Computed values

crystal  symmetry  case  functional  remark  result  expt.
cubic N2U(1 1 1) slab  Fm-3m  18.1 Å slab  LDA+SOC  -  ionisation energy 5.65 eV  -
Li6Ba4TaNbN8  C2  -  DFT-LDA  doubtful: it includes the strain energy of another functional's geometry  E_form -1.31 eV/atom  -
tetragonal BW2  I4/mcm  Nb dopant on a W site, 1 out of 16  DFT (PBEsol)  -  substitution energy E_sub -0.43 eV  -
cubic InLiO8Rh4  F-43m  neutral missing O atom (next to 1 In and 3 Rh), periodic cell with 28 atoms  HSE06 hybrid DFT  -  computed widest gap in the density of states around EF 2.107 eV; computed HOMO-LUMO gap 2.107 eV  -
orthorhombic Mo3Ta4W  Pmmm  neutral missing Mo atom (site 2 of 2), periodic cell with 32 atoms  DFT (PBEsol)  -  density of states within about 0.4 eV of the Fermi energy 0.802 states/eV per atom  -
AgSc6Zr2  -  (10-10)-oriented film, film thickness ~15 Å, plane indexed on the ordered lattice, Y replacing the outermost Sc atoms  r2SCAN meta-GGA  -  computed energy band gap 0.00 eV  -
tetragonal O2Si  I-42d  Fe dopant on a Si site, dopant: Fe, 12.5%  HSE06 hybrid DFT  doubtful  computed widest gap in the density of states around EF 2.251 eV  undoped O2Si (quartz, P3121): band gap 9.0 eV (approximate)
hexagonal Ge2In3Mg3Ni(10-10) slab  P-62m  6.3 Å slab  r²SCAN+rVV10  -  WF 4.29 eV  -
ScAuAg  P4/nmm  -  PET-OMat-S (machine-learned potential)  -  E_form -0.59 eV/atom  -
orthorhombic Al5InP6  C222  neutral missing P atom (next to 4 Al), periodic cell with 24 atoms  revTPSS  -  net μ_spin per cell 0.998 μ_B; largest on-site spin moment 0.064 μ_B  -
orthorhombic Cu2La3Sn2(1 0 0) slab  Immm  4.4 Å slab  DFT-LDA  doubtful: it includes the strain energy of another functional's geometry  E_surf 1.09 J/m2  -
orthorhombic GaGe2Ir  Cmcm  -  DFT (PBEsol)  -  density of states within about 0.2 eV of the Fermi energy 0.216 states/eV per atom  -
rhombohedral Hg3O8Sr4Zn  R-3m  -  HSE06 hybrid DFT  -  computed energy band gap 3.90 eV  -
AlB2-type B2Y  P6/mmm  -  DFT (PBEsol)  -  cell parameter a 3.273 angstrom; cell length c 3.825 angstrom  a = 3.298, c = 3.843 Å (hexagonal)
tetragonal La8Pd5Pt  I-4  Au dopant on a Pd site (site 1 of 2), 1 out of 10  DFT (PBEsol)  -  substitution energy E_sub 0.09 eV  -
BaRh6Ge4  P-6m2  neutral B interstitial, 33-atom cell, from the pure elements  PET-MAD-S 1.6 (machine-learned potential)  -  formation energy E_f 0.61 eV  -
B2 AlCo  Pm-3m  Cd dopant on an Al site, 1 out of 16  r2SCAN meta-GGA  -  density of states within about 0.4 eV of the Fermi energy 0.402 states/eV per atom  -
tetragonal Fe2MnNi3  P4/nmm  -  DFT-LDA  -  magnetic moment 1.34 Bohr magnetons per atom  -
monoclinic Ba2LaNbO6  C2/m  Nd dopant on a La site, 1 out of 4  r2SCAN meta-GGA  -  computed HOMO-LUMO gap 2.170 eV  -
tetragonal BiCaPd6  P4/mmm  Zr dopant on a Ca site, 1 out of 4  vdW-DF  doubtful: it includes the strain energy of another functional's geometry  substitution energy E_sub -0.87 eV  -
terlinguaite (ClHg2O)  -  neutral missing O atom, vs. pure elements, 32 atoms/cell  DFT (PBEsol)  doubtful: it relaxed to a cell whose proportions differ from the given one's by over 8%  formation energy E_f 1.58 eV  -
triclinic AlFO4Se  P-1  neutral F self-interstitial, vs. pure elements, 28 atoms/cell  r2SCAN meta-GGA  -  formation energy E_f 1.09 eV  -
monoclinic Al3InS2Te2  Cm  -  PET-OMAD-S+D3(BJ) (machine-learned potential)  -  volume per atom 24.8 Å³ per atom  -
Nb2W3Mo4  P-3m1  (11-20) surface, 6.7 Å film  r²SCAN+SOC  doubtful: it includes the strain energy of another functional's geometry  E_surf 3.20 J/m2  -
AgZn2Ga  R3m  -  r2SCAN meta-GGA  -  cell parameter a 2.919 angstrom; cell length c 25.74 angstrom  -
Sc4SbS3  P63/mmc  neutral Sc-on-Sb antisite, 48-atom cell, from the pure elements  DFT-LDA  doubtful: it includes the strain energy of another functional's geometry  formation energy E_f 2.69 eV  -
cubic Al2OTi6  Fm-3m  W dopant on a Ti site, 1 out of 24  HSE06 hybrid DFT  doubtful: it includes the strain energy of another functional's geometry  substitution energy E_sub 1.32 eV  -
cubic Ca3PtSr  Pm-3m  neutral Sr on the Ca site, periodic cell with 40 atoms  r2SCAN meta-GGA  -  density of states within about 0.4 eV of the Fermi energy 0.650 states/eV per atom  -
orthorhombic CuScSrTe3  Cmcm  -  PBE0  -  computed energy band gap 1.59 eV  -
orthorhombic In6La5Sr  Immm  neutral In self-interstitial, vs. pure elements, 24 atoms/cell  HSE06 hybrid DFT  doubtful: it includes the strain energy of another functional's geometry  formation energy E_f 1.49 eV  -
VW8Mo4  R-3m  (10-11) surface, 7.6 Å film  DFT (PBEsol)  -  WF 4.32 eV  -
tetragonal Al5Fe  I4/mcm  -  r2SCAN meta-GGA  -  density of states within about 0.4 eV of the Fermi energy 0.572 states/eV per atom  -